Simulation summary

| Formula | Symmetry | System | Method | Remark | a_iso(²⁷Al) [MHz] | ²⁷Al anisotropic hyperfine constant b (A∥ = a + 2b) [MHz] |
|---|---|---|---|---|---|---|
| alpha-Al2O3 | R-3c | N on O's site next to Zn on Al's site, charge +1, spin 1/2, about C1 symmetry, nucleus: Al with 5 O at 1.85 to 1.96 Å and 1 N at 1.94 Å, 1.94 Å from the atom with the most spin | HSE06 | this charge is never the stable one; the isotropic part lacks core polarization | -15.6 | 1.96 |
| wurtzite AlN | P6_3mc, hexagonal | technetium replacing aluminum, charge -1, spin 5/2, about C3v symmetry, nucleus: Al with 4 N at 1.84 to 1.91 Å, 3.12 Å from the atom with the most spin, mean of 6 alike | DD-PBE0 on HSE06 geometries | the isotropic part lacks core polarization | 3.40 | 0.47 |